Within r2SCAN+rVV10, the (110) surface of KRbAu2 [Fm-3m] (8.7 Å film) is found to have an electron affinity of 2.8 eV. Within r²SCAN, the (010) face of monoclinic GeSiN₂O [Cm] (8.9 Å slab) is found to have an electron affinity of 4.4 eV.